Computed values

Ta-Ga-Al compound TaGa2Al, (100) film, about 11 Å thick ({110} on the underlying tetragonal axes), with In for the outermost Al
functional: r2SCAN
density of states within about 0.2 eV of the Fermi energy: 0.399 states/eV per atom

Tl2InBiBr6 (R3)
functional: PBEsol
calculated largest gap near EF: 1.444 eV
calculated energy separation between the highest filled and lowest empty states: 1.444 eV